First-principles data

[r²SCAN] ordered Hf0.5Ti2.5Mn2 [P4/mmm]: ħω_p (intraband, unscreened) = 3.99 eV, smallest eigenvalue of the unscreened plasma frequency tensor = 2.22 eV, lowest plasmon energy = 9.58 eV, α_s (opaque sample) = 42 %, visible light transmittance of a 10 nm film = 26 %, width of the hyperbolic region = 0.00 eV
[r²SCAN] Pd6AuSb [P-6m2]: theoretical band gap = 0.00 eV